| crystal | space group | system | theory | remark | electron affinity χ [eV] | observed |
|---|---|---|---|---|---|---|
| NaPF₆ | Fm-3m | (001) face, 3.9 Å thick | PBE+D3(BJ) | - | 2.02 | - |
| B1 PbS | - | (001) face, 9.0 Å thick | AM05 | - | 3.46 | PbS (Fm-3m): electron affinity = 4.6 eV (300 K) |
| AlGaP₂ | P3m1 | (11-20) face, 3.9 Å thick | revPBE+D3 | - | 3.66 | - |
| In₅P₂AsSb₂ | R3m | (11-20) face, 4.4 Å thick | PBEsol | - | 3.66 | - |
| AlGaIn₂As₄ | Cm | (010) face, 6.2 Å thick | PBE | - | 4.56 | - |
| RbLi2H3 | P-3m1 | (11-20) surface, 5.0 Å film | PBE | doubtful: the cells may differ in a second way, such as a distortion that only some of them made, so their differences needn't come from the stated change | 1.23 | - |
| Ga₃P₂As | Imm2 | (100) face, 7.8 Å thick | HSE06@PBE | - | 3.81 | - |
| Cd2Hg2ZnTe5 | R3m | (11-20) surface, 4.6 Å film | LDA | - | 3.71 | - |
| Li4NF | I41/a | (001) surface, 7.4 Å film | PBEsol+D3 | - | 0.90 | - |
| ZnMg₂O₃ | Immm | (001) face, 9.1 Å thick | HSE06 | - | 2.69 | - |
| ZnSe | - | (110) film, about 8 Å thick, with Te for the outermost Se | r2SCAN | - | 3.07 | - |
| GeS₂ | P4₂/nmc | two-dimensional crystal, 1 monolayer | PBEsol+D3 | - | 4.21 | - |